DFT results

DFT (r2SCAN) gives a Sb-for-Y substitution (Sb_Y) in cubic Y₂O₃ (charge state 0, at the Y site with 6 O neighbors at 2.28 Å) (remark: such values missed their lab check, which had only other elements) an average change in yttrium 3d binding energy from its perfect-crystal value for 3 atoms 3.5 Å from the defect center (initial-state approximation) of 0.11 eV, an average change in yttrium 3d binding energy from its perfect-crystal value for 3 atoms 3.6 Å from the defect center (initial-state approximation) of -0.12 eV, an initial-state ΔEB(Y 3d) w.r.t. perfect crystal (avg. of 3 atoms at r = 4.0 Å from defect center, lower-valued of 2 site types at this r) of -0.08 eV and an initial-state ΔEB(Y 3d) w.r.t. perfect crystal (avg. of 2 atoms at r = 4.0 Å from defect center, higher-valued of 2 site types at this r) of 0.15 eV.